Calculated properties

Crystal & Symmetry & Case & experiment & Functional & Remark & E$_{form}$ [eV per atom] \\
\hline
Zn$_{6}$P$_{3}$I$_{2}$Cl & - & nanosheet & - & DFT-PBEsol & - & -0.35 \\
Pt$_{4}$SiGe$_{3}$ & #6 & - & - & r²SCAN+SOC & doubtful: it includes the strain energy of another functional's geometry & -0.49 \\
Ga2InN3 & P21/m & - & - & DFT-PBEsol & - & -0.07 \\
rhombohedral Sb$_{2}$Se$_{3}$ & - & nanosheet, 1 layer thick & - & PET-MAD-S 1.6+D3(BJ) (machine-learned potential) & - & -0.22 \\
Sc$_{4}$In$_{3}$AlN$_{8}$ & #8 & - & - & DFT-PBEsol & - & -1.10 \\
CoNiSi2 & P21 & - & - & MACE-MPA-0 (machine-learned potential) & - & -0.54 \\
Pr$_{2}$O$_{3}$ & #164 & - & formation enthalpy = -432.5 kcal/mol (hexagonal, 298 K) & SevenNet-0 (machine-learned potential) & - & -3.33 \\
InS & #140 & - & InS (Pnnm): formation enthalpy = -138.1 kJ/mol (298.15 K) & optB86b-vdW & - & -0.56 \\
GaAlNP & #156 & - & - & DFT-PBEsol & - & -0.54 \\
Sb$_{2}$Te$_{3}$ & #62 & - & Sb2Te3 (rhombohedral, R-3m): formation enthalpy = -56.5 kJ/mol, or -0.117 eV/atom (298 K) & MS2 & doubtful: it includes the strain energy of another functional's geometry & -0.08 \\
HfZrCSi & #26 & - & - & DFT-r2SCAN & - & -0.47 \\
Ba$_{3}$Zr$_{2}$SnO$_{9}$ & #65 & - & - & MACE-MPA-0 (machine-learned potential) & - & -3.03 \\